Crystal, Space group, System, Method, Result
PdNiSi2, Pmn21, -0.5% uniaxial strain along [001], GGA-PBEsol, D(E) averaged from about 0.2 eV below to about 0.2 eV above EF 0.284 states/eV per atom; strain energy per atom 0.109 meV/atom; axial stress under uniaxial loading (tensile positive) -0.613 GPa
HfZr2NbO8, Pmm2, -, GGA-PBEsol, longest Hf bond length in the first coordination shell 2.063 Å